Within r2SCAN+rVV10, TaN (11-20) [P-6m2] on a Ba3P2O8 (0001) substrate is found to have a shortest distance across the interface of 2.31 angstrom and an interfacial dipole shift of 4.63 eV. the CaI2/PdS2 vdW heterojunction was studied in r2SCAN+rVV10 with HSE06 band edges (remark: this method failed a lab check: barrier for holes), where its valence-band offset (PdS2 minus CaI2) equals 0.914 eV. Within r2SCAN+rVV10, PrHg (100) on a NaMgAs (001) substrate (remark: this method failed a lab check: work of separation) is found to have a work of interfacial separation of 0.746 J m-2. Sn3Al/HfO2 was studied in r2SCAN with HSE06 band edges (remark: a learned potential made the glass; doubtful), where its barrier height ΦBp equals 4.05 eV. Within r2SCAN+rVV10, hexagonal La (0001) on a WSi2 (001) substrate is found to have a work of interfacial separation of 3.47 J m-2, a shortest distance across the interface of 2.91 angstrom and a work function difference (La minus WSi2) of -1.23 eV. Within r2SCAN+rVV10 with HSE06 band edges, arsenene on BiI3 is found to have a conduction-band offset (arsenene minus BiI3) of 1.08 eV. the PbO/PbFI vdW heterojunction was studied in r2SCAN+rVV10 with HSE06 band edges, where its conduction-band offset (PbO minus PbFI) equals 2.41 eV. Within r2SCAN+rVV10 with HSE06 band edges, Amm2 BaTiO3(100) on F-43m CdTe(100), fit 2 is found to have a valence-band offset (BaTiO3 minus CdTe) of -2.91 eV and a conduction-band offset (BaTiO3 minus CdTe) of -0.682 eV. Within r2SCAN+rVV10, Rh (100) on an InP (110) substrate, lattice match 4 is found to have a shortest distance across the interface of 2.24 angstrom and an interfacial dipole shift of 0.196 eV. Within r2SCAN+rVV10, TaB2 (10-11) on an InP (110) substrate (remark: this method failed a lab check: work of separation) is found to have a work of interfacial separation of 1.28 J m-2. Within r2SCAN+rVV10, HfSe3 (001) on a CaF2 (110) substrate, lattice match 2 is found to have a work of interfacial separation of 0.274 J m-2, a shortest distance across the interface of 3.22 angstrom and an interfacial dipole shift of 0.0175 eV. Ti7Al (P-6m2) was studied in r²SCAN, where its average volume per atom equals 17 Å^3/atom.